Formula; Space group; System; Theory; E_vac − E_VBM [eV]
Rb₂TeO₂F₄; I4/m; (101) face, 10.2-Å-thick slab; r²SCAN; 6.67